Task: estimate the LAK on r2SCAN geometries result for a Zn atom (bonded to 4 O at 1.91 to 2.05 Å) (the lower in coupling of 2 such) in amorphous In-Ga-Zn-O (In:Ga:Zn = 1:3:6) (no defects, quench #4) (remark: such values missed their lab check; a learned potential made the glass).
Answer: ⁶⁷Zn quadrupolar coupling constant C_Q 12.9 MHz

Task: estimate the r2SCAN result for cubic Ag<sub>3</sub>Pt in Pm-3m (remark: not checked against measurements).
Answer: specific Sharvin conductance, (001) plane 0.701 ×10¹⁵ S/m², specific Sharvin conductance, (110) plane 0.738 ×10¹⁵ S/m², specific Sharvin conductance, (111) plane 0.721 ×10¹⁵ S/m² and orientation-averaged ballistic conductance per unit area 0.715 ×10¹⁵ S/m²

Q: What does RPBE//rev-vdW-DF2 give for *SiBrCl<sub>2</sub> → *SiBrCl + *Cl on t-WSi<sub>2</sub>(112) (tetragonal phase, Si-terminated)?
A: The E<sub>TS</sub> − E<sub>IS</sub>, with the adsorbed reactant as initial state is 0.54 eV.

Q: What does ωB97M-V//ωB97X-D3(BJ) give for the gas-phase dissociative electron attachment e⁻ + VF3 → VF2 + F⁻ (remark: not checked against measurements)?
A: The 0 K thermochemical threshold energy is 1.80 eV.

Q: What does r2SCAN-D4/SMD//B3LYP-D4 give for the aqueous cleavage of the Si-N bond of Si(NHSiH3)2F-NHSiH3 (a cluster model of silicon nitride) by F⁻ (3 further explicit waters, etchant at 1 mol/L, an alternative to the lowest path found, associative path) (remark: this method missed its lab check; ωB97M-V's Si-N barriers are far below those from measured etch rates)?
A: The Gibbs free energy barrier at 25 °C (largest rise from the reactants or any preceding minimum) is 70.5 kJ mol⁻¹.

Q: What does r2SCAN+rVV10 give for an isolated slab of 8 cation layers cleaved from bulk α-Al<sub>2</sub>O<sub>3</sub> (corundum, R-3c) along the (11-20) plane (indexing cell: 4.8 × 4.8 × 13.0 Å, adsorbates: none) (remark: not checked against measurements)?
A: The cation-plane spacing d(1–2), numbered from the outermost plane, mean of top and bottom is 2.358 Å, the cation-plane spacing d(2–3), numbered from the outermost plane, mean of top and bottom is 2.381 Å, the cation-plane spacing d(3–4), numbered from the outermost plane, mean of top and bottom is 2.374 Å and the cation-plane spacing d(4–5), numbered from the outermost plane, mean of top and bottom is 2.374 Å.

Task: estimate the harmonic transition-state theory on r2SCAN+rVV10//rev-vdW-DF2 result for the reaction HCOOH* → COOH* + H* on Mo(110) precovered with 6.2 O per nm² (1.12 nm² cell) (remark: the same calculation in rev-vdW-DF2 missed its lab check on clean surfaces' barriers; the barrier may be too high, as the path starts above the reactants' lowest state; the layer rearranges into a higher form than its reference, and a lower one may exist).
Answer: log10 of the reverse rate coefficient in s⁻¹ per surface site at 300 °C, for unit coverages of the reacting species 4.8

Task: estimate the RPBE on rescaled r2SCAN geometries result for H bound to the Al vacancy in tetragonal niobium trialuminide (NbAl<sub>3</sub>) in I4/mmm (energetically preferred Al site, H adjacent to 2 Nb and 2 Al, includes forming the vacancy, H<sub>2</sub> gas as the hydrogen source, removed atom going to pure aluminum) (remark: not checked against measurements; it has a very soft mode at the vacancy, so its vibrations are rough).
Answer: ΔE<sub>sol</sub> (with r2SCAN ZPE correction) 1.92 eV

Q: What does LAK on r2SCAN geometries give for an O atom (bonded to 1 In, 1 Ga and 2 Zn; 3.89 Å from the defect) at an O vacancy (charge +2; the missing O was bonded to 1 In, 1 Ga and 2 Zn; nearest metals Zn at 2.4 Å, In at 2.5 Å, Zn at 2.7 Å, Zn at 2.9 Å and Ga at 3.0 Å) in amorphous In-Ga-Zn-O (In:Ga:Zn = 1:1:2) (remark: such values missed their lab check; a learned potential made the glass; includes a lasting rearrangement of the glass)?
A: The ¹⁷O quadrupole coupling C_Q (eQV_zz/h) is -1.64 MHz.

Q: What does r2SCAN-D4//ωB97X-D3(BJ) give for gaseous GeBr3I (name: tribromoiodogermane) (remark: this method's mean absolute error is over its lab check's limit)?
A: The VIE is 9.58 eV.

Task: estimate the transition-state theory on ωB97M-V//r2SCAN+rVV10 result for the reaction CH3* + H* → CH4(g) (recombinative desorption) at two bonded surface atoms (Ga-CH3 and N-H) on otherwise clean GaN(11-20) surface (1.14 nm² surface cell) (remark: r2SCAN+rVV10 missed its lab check on barriers).
Answer: lg(k/s⁻¹) at 700 °C 1.8, lg(k/s⁻¹) at 900 °C 3.7 and lg(k/s⁻¹) at 1100 °C 5.0

Q: What does harmonic transition-state theory on RPBE//rev-vdW-DF2 give for splitting of Si(CH<sub>3</sub>)<sub>2</sub>(OH)* into co-products Si(CH<sub>3</sub>)<sub>2</sub>* and OH* on the (0001) face of ruthenium?
A: The lg(k<sub>fwd</sub>/s⁻¹) at 200 °C is 4.0, the lg(k<sub>fwd</sub>/s⁻¹) at 300 °C is 5.6, the lg(k<sub>fwd</sub>/s⁻¹) at 400 °C is 6.7 and the log10 of the reverse rate coefficient in s⁻¹ per surface site at 300 °C, for unit coverages of the reacting species is 8.6.